With r²SCAN ΔSCF on r²SCAN+rVV10 geometries, we obtain for a surface Ru atom (bonded to H and 9 Ru; 1.2 Å below the adsorbate-free surface's top heavy atom; one of 3 alike) beside intact adsorbed Al(NMe2)3 on Ru(0001)-p(2×2)-O (θ = 1/4, hcp sites) (coverage 0.99 per nm²) (remark: its lab check passed, but had no case like this) a Ru 3d5/2 binding energy (referenced to the Fermi level, calibrated to one measured line) of 279.59 eV, a ruthenium 3d5/2 core-electron binding energy shift (ΔCEBE) from the same level in the substrate of -0.41 eV, an initial-state component of the Ru 3d5/2 binding energy shift with respect to the substrate line of -0.39 eV and a final-state contribution to the Ru 3d5/2 core-level shift relative to the substrate peak of -0.02 eV.